Computed values

Calculations on oxygen outdiffusion at the ruthenium (10-11) surface (7 O* per cell, areal density 10.6 nm⁻², weakest-binding O emerging from its minimum-energy site ≤ 2.15 Å deep to its minimum-energy surface site, other O* staying adsorbed) with RPBE on rescaled rev-vdW-DF2 geometries (remark: not checked against measurements; a host atom moved far off its site) yield an overall barrier (without zero-point energy) of 0.32 eV. Calculations on the reaction O-H* + O-SiMe2(NMe2)* → (O)2SiMe2* + HNMe2 (later ligand exchange; following O-H* + SiMe2(NMe2)2 → O-SiMe2(NMe2)* + HNMe2; the grafted Si is bonded to one O of the surface) on amorphous InGaZnO4 with 6.9 OH per nm² (1.16 nm² cell) with rev-vdW-DF2//r2SCAN+rVV10 (remark: r2SCAN+rVV10 missed its lab check on barriers; a higher saddle may lie on the way; may be largely strain; one patch of a glass that a learned potential made; other bonds change too; the path ends above the lowest product, and the step's own rise may be far lower; the saddle covers only part of the step) yield an overall barrier (largest rise from any state to a later one, desorption included) of 1.08 eV. Calculations on the ligand transfer F* + Hacac → acac* + HF, which hands acac to a top Al atom (originally bonded to 5 F) on α-AlF3(11-20) (1.39 nm² cell) with ωB97M-V//r2SCAN+rVV10 (remark: r2SCAN+rVV10 missed its lab check on barriers; a lower path may exist; the product has a lower form; the saddle may be that of another motion) yield an overall barrier (largest rise from any state to a later one, desorption included) of 1.48 eV. Calculations on the reaction OH* + NH3 → NH2* + H2O (surface group's replacement) on hexagonal La2O3(0001) hydroxylated to 10.0 OH/nm² (in-plane supercell area 1.20 nm²) with rev-vdW-DF2//r2SCAN+rVV10 (remark: not checked against measurements; a higher saddle may lie on the way; a lower path may exist; the path ends above the lowest product, and the step's own rise may be far lower; the product isn't quite the equation's; the saddle covers only a later part of the step) yield an overall barrier (largest rise from any state to a later one, desorption included) of 2.06 eV. With r2SCAN+rVV10, we obtain for the ligand transfer F* + Hhfac → hfac* + HF, which hands hfac to a top Ca atom (originally bonded to 7 F) on (111) CaF2 surface (1.52 nm² slab cell) (remark: this method missed its lab check on barriers; a higher saddle may lie on the way; a lower path may exist; no saddle was found) an overall barrier (largest rise from any state to a later one, desorption included) of 1.05 eV. With r2SCAN+rVV10, we obtain for the ligand transfer F* + B(NMe2)3 → NMe2* + BF(NMe2)2, which hands NMe2 to a top Li atom (originally bonded to 5 F) on (100) LiF surface (1.18 nm² slab cell) (remark: this method missed its lab check on barriers; a lower path may exist; a surface atom is also pulled from its site; the product has a lower form; the saddle may be that of another motion) an overall barrier (largest rise from any state to a later one, desorption included) of 3.75 eV. Calculations on fluorine outdiffusion at the palladium (111) surface (1.7 F per nm², outward diffusion, most stable site at 2.15–4.3 Å depth to most stable site on the surface) with BEEF-vdW on rescaled rev-vdW-DF2 geometries (remark: not checked against measurements; a host atom moved far off its site; the saddle leads to a state with a displaced host atom) yield an overall barrier (without zero-point energy) of 0.53 eV. With rev-vdW-DF2, we obtain for nitrogen in-diffusion at the stepped Ir(211) surface (N coverage 9.6 nm⁻² (7 per cell), least strongly bound atom, lowest-energy adsorption site → lowest-energy subsurface site (depth ≤ 2.15 Å), others stay on the surface) (remark: not checked against measurements; metastable, as a structure with two adatoms bonded lies lower) an overall barrier (without zero-point energy) of 1.57 eV, a zero-point correction to the barrier of -0.02 eV and a rate prefactor (300 °C) of 7.2e+12 s⁻¹. With HSE06-D3(BJ)//r2SCAN+rVV10, we obtain for the reaction O-H* + Mn(EtCp)2 → O-Mn(EtCp)* + EtCpH (first ligand exchange) on hydroxylated m-HfO2(-111) with 2.3 terminal and 2.3 bridging OH groups per nm² (in-plane supercell area 1.31 nm²) (remark: r2SCAN+rVV10 missed its lab check on barriers; a lower path may exist) an overall barrier (largest rise from any state to a later one, desorption included) of 0.67 eV. Calculations on the reaction Si-H* + Cu(hfac)2 → Si-Cu(hfac)* + Hhfac (ligand exchange on a hydrogen-ended surface) on H-saturated Si(100)-(2×1) dimer surface, one H per dimer atom (in-plane supercell area 1.18 nm²) with HSE06-D3(BJ)//r2SCAN+rVV10 (remark: not checked against measurements) yield an overall barrier (largest rise from any state to a later one, desorption included) of 1.36 eV. With r2SCAN+rVV10 on rescaled rev-vdW-DF2 geometries, we obtain for H out-diffusion at the Si/Ti-terminated TiSi(210) surface (axes b < c < a, the most weakly bound atom of an adsorbed layer of 10.3 H atoms/nm² (10 per cell), with the others left on the surface, from its most stable site up to 2.15 Å deep to that on the surface) (remark: not checked against measurements; the saddle leads to a state with another adatom moved) an overall barrier (without zero-point energy) of 0.65 eV. Calculations on the etch step (*O)3SiF + HF(g) + NH3(g) → (*O)2SiF2 + *OH + NH3(g) (HF breaking the Si-O back bond, with NH3 as the proton's relay) on α-quartz SiO2(10-10) with 7.6 vicinal silanols per nm² (1.31 nm² cell) with HSE06-D3(BJ)//r2SCAN+rVV10 with a ωB97M-V cluster correction (remark: r2SCAN+rVV10 missed its lab check on barriers; a better way to the gas may need less; a higher saddle may lie on the way; a proton is already shared or passed in the adsorbed state; the reference surface relaxed to a lower form) yield an overall barrier (largest rise from any state to a later one, desorption included) of 2.08 eV. Calculations on outward B diffusion at the mixed Si/Ti-terminated (131) surface of C54-TiSi2 (lattice constants a < b < c, 1.4 B per nm², outward diffusion, most stable site up to 2.15 Å deep to most stable site on the surface) with RPBE on rescaled rev-vdW-DF2 geometries (remark: not checked against measurements; the saddle leads to a state with a displaced host atom) yield an overall barrier (without zero-point energy) of 0.73 eV. Calculations on diffusion of subsurface C toward the stepped Rh(211) surface (1.4 C nm⁻², initial state: lowest-energy site 2.15–4.3 Å deep, final state: lowest-energy site ≤ 2.15 Å deep) with BEEF-vdW on rescaled rev-vdW-DF2 geometries (remark: the same calculation in rev-vdW-DF2 missed its lab check) yield an overall barrier (without zero-point energy) of 1.47 eV. Calculations on the ligand transfer F* + Si(CH3)3(NMe2) → NMe2* + SiF(CH3)3, which hands NMe2 to a top Sc atom (originally bonded to 5 F) on five-coordinate site of ScF3(100) (1.62 nm² slab cell) with RPBE//r2SCAN+rVV10 (remark: r2SCAN+rVV10 missed its lab check on barriers; the product has a lower form) yield an overall barrier (largest rise from any state to a later one, desorption included) of 2.06 eV. With r2SCAN+rVV10 on rescaled rev-vdW-DF2 geometries, we obtain for phosphorus outdiffusion at the niobium (110) surface (1.6 P per nm², outward diffusion, most stable site at 2.15–4.3 Å depth to most stable site on the surface) (remark: not checked against measurements) an overall barrier (without zero-point energy) of 1.53 eV. Calculations on the etch step (*Ge)(*GeH)(*Si)SiH → the surface without it + SiH2(g) (SiH2 leaving, with its neighbour's H) on (100) surface of Si0.5Ge0.5 in the 2×1 reconstruction with one H at each end of every dimer (at the Si that starts bonded to H at 1.49, Si at 2.36, Ge at 2.40 and Ge at 2.45 Å, whose 2.40 Å bond breaks, whose 2.36 Å bond breaks, whose 2.45 Å bond breaks, 1.22 nm² cell) with RPBE//r2SCAN+rVV10 (remark: r2SCAN+rVV10 missed its lab check on barriers; for the first to leave a perfect terrace; one random arrangement of the alloy; other bonds change too; the products lie above the transition state; the saddle covers only part of the step) yield an overall barrier (largest rise from any state to a later one, desorption included) of 4.43 eV. Calculations on the etch step *OH + *OH → *O + H2O(g) (H2O forming from OH and a neighbouring OH; once the site has reacted with 2 HBr) on bare IrO2(110) (1.20 nm² cell) with r2SCAN+rVV10 (remark: not checked against measurements; a better way to the gas may need less; a structure isn't fully relaxed; the initial surface may have a lower form) yield an overall barrier (largest rise from any state to a later one, desorption included) of 3.79 eV. Calculations on the ligand transfer F* + Zn(CH3)2 → CH3* + ZnF(CH3), which hands CH3 to a top Al atom (originally bonded to 4 F and 2 O) on amorphous AlOF (1.39 nm² cell) with r2SCAN+rVV10 (remark: this method missed its lab check on barriers; a higher saddle may lie on the way; a lower path may exist; a more strongly bound state lies off this path; one site of one small amorphous model; the barrier may be largely the molecule's release from another site; the starting site has a lower form) yield an overall barrier (largest rise from any state to a later one, desorption included) of 1.96 eV. Calculations on oxygen in-diffusion at W(110) (O coverage 5.3 nm⁻² (3 per cell), least strongly bound atom, lowest-energy adsorption site → lowest-energy subsurface site (depth ≤ 2.15 Å), others stay on the surface) with BEEF-vdW on rescaled rev-vdW-DF2 geometries (remark: not checked against measurements; the saddle leads to a state with another adatom moved) yield an overall barrier (without zero-point energy) of 4.26 eV. With rev-vdW-DF2//r2SCAN+rVV10, we obtain for the etch step *Al + *OH + HI(g) → *Al-I + H2O(g) (HI turning OH into H2O) on hydroxylated α-Al2O3(1-102), with 4.1 terminal OH and 4.1 bridging OH per nm² (1.22 nm² cell) (remark: not checked against measurements; a better way to the gas may need less; no saddle was found) an overall barrier (largest rise from any state to a later one, desorption included) of 1.33 eV. With r2SCAN+rVV10 on rescaled rev-vdW-DF2 geometries, we obtain for outward diffusion of H at the Pt(111) surface (the most weakly bound atom of an adsorbed layer of 10.6 H atoms/nm² (5 per cell), with the others left on the surface, from its most stable site up to 2.15 Å deep to that on the surface) (remark: not checked against measurements) an overall barrier (without zero-point energy) of 0.16 eV. With RPBE on rescaled rev-vdW-DF2 geometries, we obtain for O out-diffusion at the Al/Ir-terminated IrAl(110) surface (3 O* per cell, areal density 5.9 nm⁻², weakest-binding O emerging from its minimum-energy site ≤ 2.15 Å deep to its minimum-energy surface site, other O* staying adsorbed) (remark: not checked against measurements; metastable, as a structure with another adatom moved lies lower; the saddle leads to a state with another adatom moved) an overall barrier (without zero-point energy) of 0.05 eV. Calculations on F diffusion away from the bulk at the Si-terminated ZrSi2(021) surface (axes c < a < b, the most weakly bound atom of an adsorbed layer of 9.8 F atoms/nm² (6 per cell), with the others left on the surface, from its most stable site up to 2.58 Å deep to that on the surface) with RPBE on rescaled rev-vdW-DF2 geometries (remark: not checked against measurements; metastable, as a structure with a displaced host atom lies lower; a whole plane shifted sideways, so it may depend on the slab's size; a lower minimum on the inner side makes the barrier from there higher; the saddle leads to a state with another adatom moved) yield an overall barrier (without zero-point energy) of 1.05 eV.